DFT results

## amorphous SiO2 with 4.1 OH per 100 Å² of surface, reaction [CH3O3S]* + MoO2Cl2 → Cl* + [CH3O3S]MoO2Cl at a full inhibitor layer of methanesulfonic acid (bound by MeSO3H + OH* → CH3SO3* + H2O; 3.4 per nm²), A = 1.45 nm², P = 10 Pa
transition-state theory on optB88-vdW//r²SCAN+rVV10 results
remark: not checked against measurements; an unconfirmed saddle; one patch of a glass that a learned potential made; the slab has a lower form; with estimated vibrations
Arrhenius activation energy of the reaction from the adsorbed state (400 °C): 1.61 eV
log10 of the rate constant of the reaction from the adsorbed state in s⁻¹ (400 °C): 0.3
log10 of the reverse rate constant in s⁻¹ (400 °C): 5.6
log10 of the reaction probability per collision (400 °C): -12.0

## bare W(110) slab, reaction MoOCl4 → MoOCl3* + Cl* at a full inhibitor layer of butanethiol (bound by BuSH → C4H9* + S* + ½ H2; 2.7 per nm²), less one molecule per cell,, A = 1.48 nm², P = 10 Pa
transition-state theory on optB88-vdW//r²SCAN+rVV10 results
remark: not checked against measurements; with estimated vibrations
Arrhenius activation energy of the reaction from the adsorbed state (400 °C): 0.21 eV
log10 of the rate constant of the reaction from the adsorbed state in s⁻¹ (400 °C): 11.6
log10 of the forward rate per site in s⁻¹, ignoring the reverse reaction (400 °C): 4.1

## bare Cu(111) slab, reaction [C4H9S]* + Ru(tmm)(CO)3 → [C4H9S]Ru(tmm)(CO)2* + CO (Ru(tmm)(CO)3 = tricarbonyl(trimethylenemethane)ruthenium) at a full inhibitor layer of butanethiol (bound by BuSH → C4H9S* + ½ H2; 6.1 per nm²), less one molecule per cell,, A = 1.48 nm², P = 10 Pa
transition-state theory on rev-vdW-DF2//r²SCAN+rVV10 results
remark: not checked against measurements; a higher saddle may lie on the way; from a constrained structure, not a true saddle; with estimated vibrations
Arrhenius activation energy of the reaction from the adsorbed state (250 °C): 3.06 eV
log10 of the rate constant of the reaction from the adsorbed state in s⁻¹ (250 °C): -16.5
log10 of the reverse rate constant in s⁻¹ (250 °C): 3.2
log10 of the reaction probability per collision (250 °C): -30.5

## bare Ru(0001) slab, reaction Ru(tmm)(CO)3 → C7H5O3Ru* + H* (by C-H scission; Ru(tmm)(CO)3 = tricarbonyl(trimethylenemethane)ruthenium) at a full inhibitor layer of pivalic acid (bound by tBuCOOH → C5H9O2* + ½ H2; 3.8 per nm²), less one molecule per cell,, A = 1.57 nm², P = 10 Pa
transition-state theory on optB88-vdW//r²SCAN+rVV10 results
remark: not checked against measurements; from a constrained structure, not a true saddle; the inhibitors move aside, over an unknown barrier; the top may be a constrained point on the way into the layer; with estimated vibrations
Arrhenius activation energy of the reaction from the adsorbed state (250 °C): 0.60 eV
log10 of the rate constant of the reaction from the adsorbed state in s⁻¹ (250 °C): 6.3
log10 of the reverse rate constant in s⁻¹ (250 °C): 6.5
log10 of the reaction probability per collision (250 °C): -5.6

## bare Mo(110), reaction [C6H6N]* + Mo(NtBu)2(NMe2)2 → NMe2* + [C6H6N]Mo(NtBu)2(NMe2)* (Mo(NtBu)2(NMe2)2 = bis(tert-butylimido)bis(dimethylamido)molybdenum) at a full inhibitor layer of aniline (bound by aniline → C6H6N* + ½ H2; 2.6 per nm²), less one molecule per cell,, 1.54 nm² cell, gas at 10 Pa
transition-state theory on optB88-vdW//r²SCAN+rVV10 results
remark: not checked against measurements; an unconfirmed saddle; with estimated vibrations
Arrhenius activation energy of the reaction from the adsorbed state (250 °C): 0.10 eV
log10 of the rate constant of the reaction from the adsorbed state in s⁻¹ (250 °C): 8.6
log10 of the reverse rate constant in s⁻¹ (250 °C): 4.5
log10 of the forward rate per site in s⁻¹, ignoring the reverse reaction (250 °C): 3.4

## amorphous Al2O3 with 7.2 OH per 100 Å² of surface, reaction [C2H5S]* + Mo(CO)6 → [C2H5S]Mo(CO)5* + CO at a full inhibitor layer of ethanethiol (bound by EtSH + OH* → C2H5S* + H2O; 4.5 per nm²), A = 1.11 nm², P = 10 Pa
transition-state theory on rev-vdW-DF2//r²SCAN+rVV10 results
remark: not checked against measurements; one patch of a glass that a learned potential made; the slab has a lower form; with estimated vibrations
Arrhenius activation energy of the reaction from the adsorbed state (250 °C): 1.21 eV
log10 of the rate constant of the reaction from the adsorbed state in s⁻¹ (250 °C): 1.2
log10 of the reverse rate constant in s⁻¹ (250 °C): 8.5
log10 of the reaction probability per collision (250 °C): -12.8

## amorphous Ta2O5 with 4.7 OH per 100 Å² of surface, reaction O-[C3H9Si]* + Hf(NMe2)4 → O-Hf(NMe2)3* + [C3H9Si]NMe2 (Hf(NMe2)4 = tetrakis(dimethylamido)hafnium) at a full inhibitor layer of (dimethylamino)trimethylsilane (bound by SiMe3(NMe2) + H* → SiC3H9* + C2H7N; 3.9 per nm²), A = 1.27 nm², P = 10 Pa
transition-state theory on rev-vdW-DF2//r²SCAN+rVV10 results
remark: not checked against measurements; from a constrained structure, not a true saddle; one patch of a glass that a learned potential made; the slab has a lower form; with estimated vibrations
Arrhenius activation energy of the reaction from the adsorbed state (250 °C): 3.52 eV
log10 of the rate constant of the reaction from the adsorbed state in s⁻¹ (250 °C): -25.4
log10 of the reaction probability per collision (250 °C): -39.7

## amorphous HfO2 with 6.7 OH per 100 Å² of surface, reaction O-H* + PH3 → O-PH2* + H2, A = 1.19 nm², P = 10 Pa
transition-state theory on rev-vdW-DF2//r²SCAN+rVV10 results
remark: this method missed its lab check on sticking probabilities; a lower path may exist; one patch of a glass that a learned potential made; with estimated vibrations
Arrhenius activation energy of the reaction from the adsorbed state (250 °C): 2.30 eV
log10 of the rate constant of the reaction from the adsorbed state in s⁻¹ (250 °C): -10.6
log10 of the reverse rate constant in s⁻¹ (250 °C): -3.9
log10 of the reaction probability per collision (250 °C): -21.9

## clean TiN(100), reaction [C6H18NSi2]* + MoO2Cl2 → Cl* + [C6H18NSi2]MoO2Cl* at a full inhibitor layer of hexamethyldisilazane (bound by SiMe3(NHSiMe3) → Si2C6H18N* + ½ H2; 1.7 per nm²), A = 1.78 nm², P = 10 Pa
transition-state theory on r²SCAN+rVV10 results
remark: not checked against measurements; a lower path may exist; from a constrained structure, not a true saddle; its electronic state is in doubt; the top may be a constrained point on the way into the layer; with estimated vibrations
Arrhenius activation energy of the reaction from the adsorbed state (400 °C): 3.21 eV
log10 of the prefactor of the reaction from the adsorbed state in s⁻¹ (400 °C): 13.6
log10 of the rate constant of the reaction from the adsorbed state in s⁻¹ (400 °C): -10.5
log10 of the reaction probability per collision (400 °C): -2.5

## clean NiAl(110), reaction HfCl4 → HfCl3* + Cl*, A = 0.92 nm², P = 10 Pa
transition-state theory on optB88-vdW//r²SCAN+rVV10 results
remark: r2SCAN+rVV10 missed its lab check on sticking probabilities
Arrhenius activation energy of the reaction from the adsorbed state (250 °C): 0.45 eV
log10 of the rate constant of the reaction from the adsorbed state in s⁻¹ (250 °C): 8.5
log10 of the reverse rate constant in s⁻¹ (250 °C): 12.1
log10 of the forward rate per site in s⁻¹, ignoring the reverse reaction (250 °C): 4.1

## β-Si3N4(0001) with surface group densities of 6.0 nm⁻² (OH) and 6.0 nm⁻² (NH), reaction OH* + AcOH → OAc* + H2O (AcOH = acetic acid), A = 1.50 nm², P = 10 Pa
transition-state theory on HSE06-D3(BJ)//r²SCAN+rVV10 results
remark: r2SCAN+rVV10 missed its lab check on sticking probabilities; the slab has a lower form
Arrhenius activation energy of the reaction from the adsorbed state (250 °C): 1.74 eV
log10 of the rate constant of the reaction from the adsorbed state in s⁻¹ (250 °C): -5.2
log10 of the reverse rate constant in s⁻¹ (250 °C): 0.4
log10 of the reaction probability per collision (250 °C): -15.3